| crystal | symmetry | case | theory | ω at 50% κ_ph accumulation [cm^-1] | ω at 90% κ_ph accumulation [cm^-1] |
|---|---|---|---|---|---|
| orthorhombic ZnCu₂SiSe₂S₂ | Fmm2 | T/K = 300 | r2SCAN meta-GGA | 38 | 64 |